{"formula": "amorphous In-Ga-Zn oxide (In:Ga:Zn = 2:1:2)", "case": "O atom (bonded to 2 Ga and 2 Zn; to 1 In, 1 Ga and 2 Zn without the defect; 2.49 Å from the defect) at an O vacancy (charge 0; the missing O was bonded to 2 Ga and 1 Zn; nearest metals Ga at 1.3 Å, Zn at 1.9 Å, Ga at 2.7 Å, Zn at 2.8 Å and In at 3.4 Å)", "xc": "HSE06 on r²SCAN geometries", "remark": "such values missed their lab check; a learned potential made the glass; includes a lasting rearrangement of the glass", "C_Q (e²qQ/h) of ¹⁷O [MHz]": 3.75}